First-principles data

At the r2SCAN+rVV10 level, Cs₃Cd₂SnCl₉ [P3̄m1] shows an electron effective mass of 0.31 electron masses.
At the HSE06 level, InSe3 [P1] shows a calculated band gap of 1.45 eV.
At the r²SCAN level, TiMn₂Ga₄ [I4/mmm] shows a formation energy of -0.27 eV per atom.
According to r²SCAN, ordered Ba₂.₅Sr₁.₅Au [Ibam] has a formation energy of -0.34 eV per atom.
According to r2SCAN+rVV10, CsNaCuAs [P2₁/m] has a mean Bader charge (Cs) of 0.68 e, a mean Bader charge (Na) of 0.79 e, a mean Bader charge (Cu) of -0.10 e and a mean Bader charge (As) of -1.37 e.
According to r2SCAN+U, PbMnO(BO₃) [Pnma] has an electron density of states mass of 1.4 m_e, an effective density of conduction states at 300 K of 4.1e+19 per cm³, a distance to the next conduction band of its spin of 0.00 eV, a distance to the conduction bottom of the other spin of 1.17 eV, a hole mass of 1.5 m_e and a hole density of states mass of 0.96 m_e.
At the r²SCAN level, HfCoRhSn [F4̄3m] shows an interband ε2 (3 eV) of 13 and an interband ε2 (5 eV) of 15.
At the r2SCAN+U+rVV10 level, Co₅CrO₁₂ [P1̄] shows a shear modulus of 43.5 GPa, a Young's modulus of 110 GPa, a Poisson ratio of 0.27, a density of 4.98 g/cm³, a hydrostatic bulk modulus of 45.8 GPa and a universal anisotropy index of 11.